DFT results

Compound  System  Method  Remark  Result
C on O's site near the interface of amorphous Al2O3 on β-Ga2O3(-201)  0.8 Å from interface 1 on the β-Ga2O3 side  DFT-HSE06  one site in one model; one charge is only metastable; includes a wider rearrangement of the stack; this method missed its lab check  (+4/+3) charge-state transition level above the valence-band edge of β-Ga2O3 4.24 eV
an O vacancy with added NH near the interface of amorphous SiO2 on β-Ga2O3(-201)  1.0 Å into the β-Ga2O3 from interface 1  DFT-HSE06  one site in one model; a metastable level; the passivant doesn't stay bonded at the defect; this method missed its lab check  (+4/+3) charge-state transition level above the valence-band edge of β-Ga2O3 0.52 eV; (+3/+2) charge-state transition level above the valence-band edge of β-Ga2O3 1.54 eV; (+2/+1) charge-state transition level above the valence-band edge of β-Ga2O3 0.91 eV; (+1/0) charge-state transition level above the valence-band edge of β-Ga2O3 1.18 eV